DFT (LDA) run on Sn3S4Se2 [R3, rhombohedral], sheet, 1 layer finished: energy of formation = -0.42 eV/atom
BEEF-vdW run on intermetallic Mg4GaSn5 [P4/mmm, tetragonal] finished: density of states within about 0.2 eV of the Fermi level = 0.423 states/eV per atom
DFT (r2SCAN) run on intermetallic KAg2 [P6_3/mmc, hexagonal] finished: lattice constant a = 5.802 Å, lattice constant c = 9.913 Å
DFT (PBEsol) run on intermetallic FePt3 [P4/mmm, tetragonal], Sn-on-Fe substitution (Sn_Fe), 1 in 8 finished: substitution energy = -0.56 eV
DFT (PBEsol) run on Al4SbP3 [P-43m, cubic] finished: volume = 22.4 Å³/atom
MACE-MPA-0+D3(BJ) (machine-learned potential) run on Ca2MoN3 [P-1] (remark: without LO-TO splitting) finished: top optical phonon = 800 cm-1
DFT (r2SCAN) run on magnesium cadmium selenide (Mg2Cd3Se5) [I-4m2, tetragonal], As-on-Se substitution (As_Se) (site 1 of 3), 1 in 25 finished: lattice constant a = 4.277 Å, lattice constant c = 30.38 Å, mean distance from the doped site to its 4 nearest neighbours = 2.593 Å, change in volume per atom = -0.015 %
PBEsol+DMFT run on titanium antimonide (Ti3Sb) [Pm-3m, cubic], (111) facet, 11.8 Å film finished: largest lasting moment of a d shell in the paramagnet = 0.398 μB, largest instantaneous moment of a d shell = 1.728 μB, mass enhancement of the quasiparticles = 1.325
hybrid DFT (HSE06) run on tin germanide (SnGe6) [Imm2, orthorhombic], Al-on-Ge substitution (Al_Ge) (site 2 of 7), 1 in 24 finished: density of states within about 0.4 eV of the Fermi level = 0.124 states/eV per atom
DFT (r2SCAN) run on intermetallic Au5Ag6In3 [P3m1, trigonal], Sn-on-In substitution (Sn_In) (site 3 of 3), 11.1% Sn finished: lattice constant a = 3.028 Å, lattice constant c = 32.97 Å, mean distance from the doped site to its 12 nearest neighbours = 3.031 Å, change in volume per atom = 0.537 %
MEAM (force field) run on (001) V surface [Pm-3n, cubic], 11.2 Å film finished: surface energy = 2.37 J/m2; vs observed: V (bcc, Im-3m): mean surface energy 2.5 J/m²
DFT (r2SCAN) run on lead cadmium tin telluride (PbCdSn2Te4) [C2/m, monoclinic] finished: shortest distance between two atoms = 3.073 Å
DFT (r2SCAN) run on Be2Cd2STe3 [Pmm2] finished: hole mass (harmonic mean over directions) = 0.320 m_e
DFT (r2SCAN) run on Ti3Pt3Ge2Si [Imm2, orthorhombic], neutral Pt antisite on the Ge site (Pt_Ge), 36-atom cell, from the pure elements finished: defect formation energy = 2.28 eV
GW (G0W0 from PBE) run on Tl2ZrBr6, (001) film, about 12 Å thick (on the ordered crystal's own axes) finished: calculated band gap = 4.63 eV
r2SCAN+rVV10 run on Li4SrBi2 [R-3m], (11-20) surface, 7.2 Å film finished: ionization energy = 4.09 eV
PET-OMat-S (machine-learned potential) run on intermetallic ScPd6Ga2 [C2/m, monoclinic] finished: volume = 15.7 Å³/atom
rev-vdW-DF2 run on intermetallic HfPd6Zn5 [Cmmm, orthorhombic] finished: density of states within about 0.4 eV of the Fermi level = 0.334 states/eV per atom
hybrid DFT (HSE06) run on (110) intermetallic Ca5AuZn4 surface [P4/mmm, tetragonal], 7.6 Å film finished: density of states within about 0.2 eV of the Fermi level = 0.605 states/eV per atom
SevenNet-l3i5 (machine-learned potential) run on Sc8BiSbTe6 [Immm] finished: energy of formation = -1.09 eV/atom
DFT (PBEsol) run on (110) intermetallic RhNi3Al4 surface [P4/mmm, tetragonal], 10.2 Å film finished: work function = 4.86 eV
mBEEF run on Ge2O3 [R-3], sheet, 1 layer finished: electron affinity = 2.17 eV
r2SCAN+rVV10 run on ZnCu2Ag12 [Immm] finished: density of states within about 0.4 eV of the Fermi level = 0.266 states/eV per atom
DFT (PBEsol) run on (110) intermetallic Hf5Mn4Ga surface [P4/mmm, tetragonal], 8.9 Å film finished: density of states within about 0.2 eV of the Fermi level = 1.089 states/eV per atom, spin polarisation near the Fermi level = -47.75 %, largest spin moment on one atom = 2.496 μB